Compound, Space group, Method, Remark, Net moment [μB per atom]
tetragonal Mg3TiO3N, P4/mmm, r2SCAN, -, 0.00
monoclinic ordered CuSiAs1.5P0.5, P2_1/m, r2SCAN, -, 0.00
Li3Pd2H7, I4/mmm, r2SCAN, -, 0.00
monoclinic Cu2Ge3O8, C2/m, r²SCAN+U, -, 0.00
CdAlGe3Si3AsS, Cm, r2SCAN, -, 0.00
monoclinic ZnAl2SiN4, P2_1, r2SCAN, -, 0.00
trigonal platinum ditelluride (PtTe2), P-3m1, r²SCAN+D4, -, 0.00
orthorhombic Y4O4S3, Amm2, r2SCAN, -, 0.00
rhombohedral lanthanum nitride (LaN), R3m, r2SCAN, -, 0.00
TiPd5Hg2, P4/mmm, PBEsol, -, 0.00
orthorhombic CuSbTeS, Pnma, HSE06, -, 0.00
tetragonal TaVN, P4/nmm, r2SCAN, -, 0.00
trigonal Ca2PtInGaAs3, P-3m1, r²SCAN+rVV10, -, 0.00
rhombohedral Cr2Co4Ga7, R-3m, r2SCAN, the magnetic order is undecided, 0.00
hexagonal Pr2NiAs2, P6_3/mmc, r2SCAN, 4f moments left out, 0.00
hexagonal Si4B3O11N, P-6, r2SCAN, -, 0.00